DFT results

crystal, system, method, result
"second intermediate of Si-Si bond cleavage by HF₂⁻ in water, computed on the SiF₃-SiH₂SiH₃ cluster model of silicon", "3 further explicit waters, etchant at 1 mol/L, associative path; at this point: adduct", B3LYP-D4/C-PCM, distance between the central Si and the leaving Si 2.398 Å
intermediate in the aqueous oxidation of the Si-Si bond of SiH(NH2)2-SiH3 (a cluster model of silicon-rich nitride) by H2O2, "3 further explicit waters, etchant at 1 mol/L, multistep oxidation; at this point: adduct", B3LYP-D4/C-PCM, distance between the central Si and the leaving Si 2.359 Å; new Si–O bond length 1.810 Å; angle between the newly formed bond and the leaving-group bond 97 degrees
third transition state in the aqueous oxidation of the Si-Si bond of Si(SiH3)3-SiH3 (a cluster model of silicon) by H2O2 with HF, "3 further explicit waters, etchant at 1 mol/L, its parts already together, multistep oxidation; at this point: Si-O forms, O-O breaks and H transfer", B3LYP-D4/C-PCM, distance between the central Si and the leaving Si 3.412 Å; magnitude of the imaginary vibrational frequency 507 cm-1; silicon–oxygen separation along the forming bond 2.692 Å; ∠(incoming group···central atom–leaving group) 76 degrees
first transition state in the aqueous cleavage of the Si-Si bond of Si(OH)3-Si(SiH3)2GeH3 (a cluster model of SiGe) by HF, "3 further explicit waters, etchant at 1 mol/L, associative path; at this point: Si-F forms", B3LYP-D4/C-PCM, distance between the central Si and the leaving Si 2.336 Å; magnitude of the imaginary vibrational frequency 154 cm-1; silicon–fluorine separation along the forming bond 2.193 Å; ∠(incoming group···central atom–leaving group) 80 degrees
the first intermediate in the aqueous oxidation of the Si-Si bond of Si(OH)3-SiH2PH2 (a cluster model of phosphorus-doped silicon) by H2O2, "3 further explicit waters, etchant at 1 mol/L, multistep oxidation; at this point: adduct", B3LYP-D4/C-PCM, distance between the central Si and the leaving Si 2.375 Å
"first transition state of NH₂O⁻-induced aqueous scission of the Si-Si bond in SiH(SiH₃)(OH)-SiH₃, a silicon cluster model", "3 further explicit waters, etchant at 1 mol/L, associative path; at this point: Si-O forms and H transfer", B3LYP-D4/C-PCM, distance between the central Si and the leaving Si 2.350 Å; magnitude of the imaginary vibrational frequency 104 cm-1; silicon–oxygen separation along the forming bond 2.313 Å; ∠(incoming group···central atom–leaving group) 83 degrees
first transition state in the aqueous cleavage of the Si-Si bond of SiF3-Si(SiH3)(GeH3)2 (a cluster model of SiGe) by water, "3 further explicit waters, in pure water, associative path; at this point: Si-O forms and H transfer", B3LYP-D4/C-PCM, distance between the central Si and the leaving Si 2.340 Å; magnitude of the imaginary vibrational frequency 208 cm-1; silicon–oxygen separation along the forming bond 2.263 Å; ∠(incoming group···central atom–leaving group) 177 degrees
second intermediate in the aqueous cleavage of the Si-Si bond of Si(OH)3-Si(SiH3)(GeH3)2 (a cluster model of SiGe) by HF2⁻, "3 further explicit waters, etchant at 1 mol/L, associative path; at this point: with the bond broken and a new group on the center", B3LYP-D4/C-PCM, distance between the central Si and the leaving Si 4.301 Å; new Si–F bond length 1.609 Å; angle between the newly formed bond and the leaving-group bond 148 degrees